DFT results

Y3Ge5 (Fdd2), (135) surface | DFT-r2SCAN | surface energy: 0.90 J/m2
Ga1 Ge1 Ni1 (F-43m) | DFT-r2SCAN | net magnetic moment: 0.00 μB/atom
Mn1 Ni8 Y3 (R3m) | DFT-r2SCAN | bulk modulus: 136 GPa
Bi11AsF36 (C2) | r²SCAN0 | formation energy: -2.54 eV/atom
Ni1 S1 Tl1 (P2<sub>1</sub>/c) | DFT (LDA) | computed band gap: 0.00 eV
Nb1 Te2 (P-6m2), scheme: MBD-FI, parts: layers | the tool for HSE06 with many-body dispersion | exfoliation energy in HSE06 without a dispersion term: 3.7 meV/Å²
As4 K2 Zn5(001) surface (Cmcm) | DFT-r2SCAN | surface energy: 0.49 J/m2
Dy4 Sn1 Te3(100) surface (I4/mmm) | DFT-r2SCAN | adsorption energy of whole NH3 in r2SCAN: -1.05 eV
Al3 In1 Sr2(001) surface (Cm) | the study of adsorption in BEEF-vdW (on RPBE's structures) | spread of the adsorption energy of N over BEEF-vdW's ensemble: 0.49 eV
LaV3O9 (P21/m), (001) surface | DFT-r2SCAN | ionization energy: 7.79 eV
Ag6 In1 Sb1 (Pmm2) | DFT-PBEsol | volume: 18.2 Å³/atom
Mo7 S16 Tc1 (Amm2) | r²SCAN+rVV10 | density: 4.91 g/cm³ | energy above competing phases: 34 meV/atom | cohesive energy: 5.00 eV/atom
Bi1 N9 (P-1) | DFT-r2SCAN | density: 3.93 g/cm³ | energy above competing phases: 601 meV/atom | cohesive energy: 3.95 eV/atom
Mn1 Ta2(110) surface (I4/mmm), treated as non-magnetic | DFT-r2SCAN | surface energy: 3.05 J/m2
F2 K1 Li1 (P4/nmm) | DFT-r2SCAN | electronic permittivity by r2SCAN: 1.98
K2 Mg1 O4 Si1 (Pca2<sub>1</sub>) | DFT-r2SCAN | mean electron effective mass: 0.46 m_e
Cd1 N1 Ni3 (Pm-3m) | DFT (LDA) | density: 9.48 g/cm³ | energy above competing phases: -120 meV/atom | states at Fermi level: 0.52 per eV per atom
Y5Bi3 (Pnma) | DFT-r2SCAN | net magnetic moment: 0.00 μB/atom
WC-type RuB(11-21) surface | r²SCAN+rVV10 | surface energy: 3.23 J/m2
La1 O9 Sb3(10-2) surface (P2<sub>1</sub>/m) | DFT-r2SCAN | surface energy: 0.98 J/m2
Ba1 Ga2 Ge1 Se6(010) surface (P1) | r²SCAN+rVV10 (remark: from the mean of two faces 1.1 eV apart) | semilocal electron affinity: 3.76 eV | semilocal ionisation energy: 6.02 eV
Al1 Nb1 Pd6 (P4/mmm) | DFT-r2SCAN | formation energy: -0.56 eV/atom
Cu3 Ga1 Se4 (I-42m), neutral copper vacancy defect | DFT-r2SCAN | change of the net moment by a vacancy: 0.00 μB
Al1 Cu1 Hg2 Te4 (I-4) | r²SCAN+rVV10 | formation energy: -0.28 eV/atom